Calculated properties

At the HSE06 level, Sn4InPd2Au in P-3m1, No. 164 shows a calculated band gap E_g of 0.0 eV. According to vdW-DF-cx, SrGaTaS5 in C2/c (remark: doubtful: the gap is so narrow that the bands may be crossed or inverted) has a calculated band gap E_g of 0.1 eV.